DFT results

We ran PBEsol on P substituting for Ge in CaMgGe (Pnma) (1 in 8) and found that its energy of substitution is -0.60 eV.
We ran BEEF-vdW on a substitutional Al impurity at the Ge site (Al_{Ge}) in Ge2Hf2Pd (P4/mbm) (substitution level 1/12) (remark: doubtful: it includes the strain energy of another functional's geometry) and found that its energy of substitution is 0.07 eV.
When Ni substituting for Zn (6-fold site) in Au6Zn8Sn (R-3) (1 in 16) is calculated with PET-OMat-S (machine-learned potential), the energy of substitution is 0.93 eV.
When a substitutional In impurity at the Fe site (In_{Fe}) in CsCl-type FeSi (substitution level 1/16) is calculated with LDA (remark: doubtful: it includes the strain energy of another functional's geometry), the energy of substitution is 6.59 eV.
When Nb substituting for Ta in TaFe (Pm-3m) (1 in 16) is calculated with TM (remark: doubtful: it includes the strain energy of another functional's geometry), the energy of substitution is 0.22 eV.
We ran r2SCAN+SOC on a substitutional W impurity at the Nb site (W_{Nb}) in CN3Nb2Ta6 (P2/m) (substitution level 1/4) (remark: doubtful: it includes the strain energy of another functional's geometry) and found that its energy of substitution is 1.37 eV.
When Zn substituting for Cu in LaCu2Sb2S2O4 (Fmmm) (1 in 6) is calculated with rVV10, the energy of substitution is -0.94 eV.
We ran SevenNet-0 (machine-learned potential) on a substitutional vanadium impurity at the Ta site in PtS6SnTa (P1) (substitution level 1/4) (remark: doubtful: it includes the strain energy of another functional's geometry) and found that its energy of substitution is 0.57 eV.
When a substitutional La impurity at the Ba site (La_{Ba}) in Ba2N2Ru (I4/mmm) (substitution level 1/10) is calculated with PBEsol, the energy of substitution is -0.87 eV.
We ran LDA on Sn substituting for P (site 5 of 7) in Ag3P11 (Cm) (1 in 22) and found that its energy of substitution is 0.75 eV.
When Nb substituting for Ti (site 3 of 3) in HfTi3Al2C2 (P3m1) (1 in 12) is calculated with MS1, the energy of substitution is 0.23 eV.
We ran r2SCAN on a substitutional Na impurity at the Si site (Na_{Si}) in Si2Ta (P3112) (substitution level 1/18) and found that its energy of substitution is 3.02 eV.
We ran HSE06 on a substitutional Co impurity at the Fe site (Co_{Fe}) in Fe2Hf2Zn (P4/mbm) (substitution level 1/12) (remark: doubtful: it includes the strain energy of another functional's geometry) and found that its energy of substitution is -0.66 eV.
We ran PET-OMat-S (machine-learned potential) on Cd substituting for Ta in TaCr2 (Fd-3m) (1 in 8) and found that its energy of substitution is 1.85 eV.
We ran r2SCAN+SOC on substitutional Pb (Pb_{W}) in bcc W (substitution level 1/54) (remark: doubtful) and found that its energy of substitution is 3.23 eV.
When a substitutional Bi impurity at the Sn site (Bi_{Sn}) (next to 4 S and 2 Te) in a sheet of S3Sn2Te (substitution level 1/12) is calculated with r2SCAN, the energy of substitution is 1.11 eV.